{"formula": "TiB₂ (0001)/tetragonal HfO₂ (001) interface", "xc": "r2SCAN+rVV10", "remark": "this method failed a lab check: work of separation", "work of separation [J/m²]": 3.30}